Simulation summary

With B2GP-PLYP-D3(BJ)//ωB97X-D3(BJ), we obtain for the gas-phase DEA reaction IrO<sub>2</sub>F + e⁻ → IrOF⁻ + O (remark: not checked against measurements) an E<sub>th</sub> (thermochemical, 0 K) of 2.23 eV.